Calculations on a (0001) slab of MoPb2 (P6422, #181) (12.6 Å thick layer) with MACE-MPA-0 (machine-learned potential) (remark: doubtful: the cell's symmetry or starting geometry may have kept it from a lower structure) yield a surface energy γ of 0.44 J/m^2.
Calculations on a (100) slab of ordered NiGe0.5Si0.5 (P21, #4) (9.3 Å thick layer) with GGA-PBEsol yield an electronic density of states near the Fermi level (within about 0.2 eV) of 0.406 states/eV per atom.
Calculations on LaScAlGaO6 (R3) with GGA-PBEsol yield a formation energy of -3.01 eV/atom.
With r²SCAN, we obtain for a (111) slab of vacancy-ordered double perovskite cesium hexachlorotellurate(IV) (18.1 Å thick layer) an ionization potential of 6.23 eV.
With r²SCAN, we obtain for N substituting for O (NO) in LiCrO2 (lithium chromite) (C2/m, #12) (site fraction 1/16) (remark: doubtful: it includes the strain energy of another functional's geometry) a substitutional energy of 4.10 eV.
With GGA-PBE, we obtain for a neutral Sc vacancy in ScIn3N4 (Pm-3m) (32-atom cell) (remark: doubtful: the moment doesn't fit the electron count, so bands are partly filled on this k-mesh) a net spin magnetic moment per cell of 1.476 Bohr magnetons and a largest on-site spin moment of 0.157 Bohr magnetons.
With MACE-MPA-0 (machine-learned potential), we obtain for a (010) slab of ordered Hf0.5Zr0.5O2 (Pc, #7) (15.0 Å thick layer) a surface energy γ of 1.50 J/m^2.
Calculations on a (100) slab of LaNiGa2 (Cmmm, #65) (8.5 Å thick layer) with GGA-PBE yield a mean nearest-neighbor separation of 2.592 angstrom, a height difference between the highest and lowest nuclei in the film of 6.726 angstrom and a minimum atomic pair distance r_min of 2.397 angstrom.
Calculations on Mg substituting for Zn (MgZn) in Cd2ZnTe3 (P3m1, #156) (site fraction 1/4) with GGA-PBE yield a substitutional energy of -0.91 eV.
With GGA-PBEsol, we obtain for a neutral Co vacancy in Nb4Co4Sn3Pb (P-43m) (24-atom cell, from the pure elements) a defect formation energy of 2.90 eV.
Calculations on the (11-20) surface of HfZr2S6 (P-3m1) (7.0 Å film) with GGA-PBE (remark: doubtful: it includes the strain energy of another functional's geometry) yield a surface energy γ of 0.17 J/m^2.
With GGA-PBE, we obtain for Hf4Ni4AlSn (P4/m, #83) a formation energy of -0.58 eV/atom.
With PET-OMat-S (machine-learned potential), we obtain for Hf2ZrMoC4 (C2/m, #12) a shear modulus (VRH average) of 177.0 GPa, an E_VRH of 429.8 GPa, a Poisson's ratio from the Hill-averaged bulk and shear moduli of 0.214, a speed of sound (longitudinal, polycrystalline) of 6.892 km/s, a polycrystalline transverse sound velocity of 4.156 km/s and a Debye temperature from elastic constants of 597.7 K.
Calculations on MgCd2SeTe2 (P3m1) with HSE06@PBE yield a calculated smallest valence-to-conduction band gap at the same k-point of 1.481 eV.
With SevenNet-0 (machine-learned potential), we obtain for ordered Nb3Al0.5In0.5 (Pm-3, #200) an atomic volume of 18.4 Å^3/atom.
Calculations on a neutral Mn vacancy (VMn) (next to 8 Mn) in Heusler-type trimanganese silicide (supercell size: 32 atoms, chemical potential limit: Mn-rich) with MACE-MPA-0 (machine-learned potential) yield a defect formation energy of 1.55 eV.
With r²SCAN, we obtain for a neutral Mo vacancy (VMo) in MoSi4C5 (P3m1, #156) (pure-element reservoirs, 40-atom supercell) a defect formation energy of 2.47 eV.
Calculations on Ge substituting for Si (GeSi) in orthorhombic zinc silicon nitride (Pna21, #33) (site fraction 1/8) with GGA-PBE (remark: doubtful) yield a substitutional energy of 2.47 eV.
Calculations on the (110) surface of β-Y2Si2O7 (C2/m) (5.4 Å film) with r²SCAN yield a CBM depth below vacuum of 2.03 eV.
Calculations on a (010) slab of NbWO4 (Cmmm, #65) (14.1 Å thick layer) with PET-MAD-S 1.6 (machine-learned potential) yield a surface energy γ of 1.39 J/m^2.
With PBE+D3, we obtain for a (110) slab of rutile-type silicon(IV) oxide (14.8 Å thick layer) (remark: doubtful: it includes the strain energy of another functional's geometry) a surface energy γ of 1.63 J/m^2. In the lab, SiO2 (amorphous) shows a mean surface energy of 0.259 J/m² (296 K, surface in air, HF solution calorimetry).
Calculations on a neutral Sc-on-Y antisite defect (ScY) (site 3 of 3) in YScN2 (Cm, #8) (pure-element reservoirs, 36-atom supercell) with GGA-PBEsol yield a defect formation energy of -0.36 eV.
Calculations on ordered ZnS0.5Te0.5 (R3m, #160) with PBE0 yield a calculated width of the largest electronic gap close to EF of 1.914 eV and a calculated energy separation between the highest filled and lowest empty states of 1.914 eV. Experiment gives ZnS0.5Te0.5 (alloy) a band gap of 2.36 eV.
With GGA-PBEsol, we obtain for Mg substituting for Al (MgAl) in AlN (aluminium nitride) (Fm-3m, #225) (site fraction 1/27) (remark: doubtful: the moment doesn't fit the electron count, so bands are partly filled on this k-mesh) a net spin magnetic moment per cell of 0.612 Bohr magnetons and a largest on-site spin moment of 0.022 Bohr magnetons.